First-principles data

| Compound | Space group | Method | Optical dielectric constant | Ionic dielectric constant ε_ion | Refractive index (RI) | Δn | Optical reflectivity at photon energies below E_g | α_e [Å³ per formula unit] |
|---|---|---|---|---|---|---|---|---|
| Si2BP | I-42d | r²SCAN | 10.3 | 1.49 | 3.21 | 0.076 | 0.276 | 11.0 |